Crystal	System	Functional	Remark	Result
near-interface C_O in an a-HfO2/a-InGa3Zn2O8 stack	0.1 Å into the amorphous HfO2 from interface 1	TASK	one site in one model; a metastable level in HSE06; includes a wider rearrangement of the stack; the same calculation in HSE06 missed its lab check	thermodynamic transition level ε(+6/+4) relative to the valence band maximum of amorphous InGa3Zn2O8 2.47 eV; thermodynamic transition level ε(+1/0) relative to the valence band maximum of amorphous InGa3Zn2O8 2.60 eV
Ga on Al's site near the interface of amorphous Al2O3 on amorphous InGa3Zn2O8	2.0 Å into the amorphous Al2O3 from interface 2, at a site bonded to 4 O	HISS	one site in one model; the same calculation in HSE06 missed its lab check	thermodynamic transition level ε(+1/0) relative to the valence band maximum of amorphous InGa3Zn2O8 1.40 eV